First-principles data

trigonal Ac2SeTeF2 (P-3m1); SevenNet-l3i5 (machine-learned potential); C44: 23.90 GPa; Voigt-Reuss-Hill Poisson ratio ν_VRH: 0.287; polycrystalline P-wave velocity: 3.412 km s⁻¹; transverse acoustic velocity v_T in polycrystalline form: 1.864 km s⁻¹; θ_D from the mean sound velocity: 211.1 K
Cd5HgS5Se (Cm); PBEsol; CBM effective mass: 0.08 mₑ
YCuGa (C2/m); PBEsol+SOC; density of states N(E) averaged over approximately E_F ± 0.2 eV: 0.532 states/eV per atom
MgLa2CoO6 (R-3), +1.6% uniaxial strain along [0001]; SOGGA11; calculated energy gap: 0.00 eV
rhombohedral Be2Mg3Se2Te3 (R3m); r2SCAN; CBM effective mass: 0.25 mₑ
rhombohedral NbSn (R-3m); optPBE-vdW; density of states N(E) averaged over approximately E_F ± 0.2 eV: 0.883 states/eV per atom; Fermi-surface average of v_F: 4.531 10⁵ m/s; energy difference ΔE with respect to the I4/mmm phase: 159.3 meV/atom
Ba2In7Sn (P-4m2), -1.5% uniaxial strain along [110], other dimensions held; BLYP (remark: doubtful); density of states N(E) averaged over approximately E_F ± 0.2 eV: 0.284 states/eV per atom
hexagonal ordered Cd2PdGa0.5Al0.5 (P-6m2), +2.4% biaxial strain in the (0001) plane; HSE06; calculated energy gap: 0.00 eV
ZnPo (P63mc), +1% biaxial strain in the (0001) plane; LDA (VWN); calculated energy gap: 0.00 eV
cubic helium (Fm-3m), at 4 GPa; LDA; Voigt-Reuss-Hill Poisson ratio ν_VRH: 0.305
tetragonal Co2Ni9As (P4/mmm), -2.4% biaxial strain in the (001) plane; PBEsol; net magnetic moment μ: 0.64 μ_B/atom
triclinic Cd3P2O8 (P-1); PBEsol; ΔH_f: -1.86 eV/atom
trigonal RbNiO6I (P312), at 6 GPa; HSE06 (remark: doubtful: two programs disagree under PBEsol); optical constant k at λ = 589 nm: 0.000; index of refraction at 193 nm: 1.858; optical constant k at λ = 193 nm: 1.064
monoclinic C2H6N4Se2 (P2_1/c), +1% biaxial strain in the (001) plane; r2SCAN+D3(BJ); hole effective mass (harmonic mean over directions): 1.383 mₑ
Ti3SnC (Pm-3m); r2SCAN; ΔH_f: -0.68 eV/atom
Cu5Al4 (I4/mmm), -2% uniaxial strain along [100]; r2SCAN; density of states N(E) averaged over approximately E_F ± 0.2 eV: 0.287 states/eV per atom; elastic strain energy: 2.058 meV/atom; uniaxial stress (tension positive): -2.892 GPa